Calculated properties

Cu2InAlO4 (R-3m), Pb substituting for In, 1 in 4 by HSEsol -> calculated widest gap near the Fermi level 1.069 eV, calculated gap between filled and empty levels 0.000 eV
BeZnO2 (I-42d) by PBE0@PBE -> calculated widest gap near the Fermi level 5.202 eV, calculated gap between filled and empty levels 5.202 eV
cadmium zinc sulfide CdZnS₂ (R3m) by HSE06@PBE -> calculated widest gap near the Fermi level 2.371 eV, calculated gap between filled and empty levels 2.371 eV
yttrium aluminum indium nitride YAl₂In₂N₅ (R3m) by GGA-PBE -> calculated widest gap near the Fermi level 1.255 eV, calculated gap between filled and empty levels 1.255 eV
In2GaAlO6 (P-6m2), Mg substituting for In, 25% Mg by HSE -> calculated widest gap near the Fermi level 2.854 eV, calculated gap between filled and empty levels 0.000 eV, net spin moment of the cell 1 μB, largest spin moment on one atom 0.374 μB
potassium lithium telluride KLiTe (P4/nmm), Co_Li, under +1.5% of biaxial strain in the (001) plane, 25% Co by HSE (remark: doubtful: the run may have ended in a false, metastable or unconverged electronic or spin state) -> calculated widest gap near the Fermi level 2.033 eV, calculated gap between filled and empty levels 0.000 eV
GePtS₂Se₂, Sb_Se in a sheet, 1 in 12 by GGA-PBEsol (remark: doubtful: the moment doesn't fit the electron count, so bands are partly filled on this k-mesh) -> calculated widest gap near the Fermi level 0.755 eV, calculated gap between filled and empty levels 0.000 eV
Ga₄TeSe₃ (P3m1) by PBE+D3(BJ) -> calculated widest gap near the Fermi level 0.428 eV, calculated gap between filled and empty levels 0.428 eV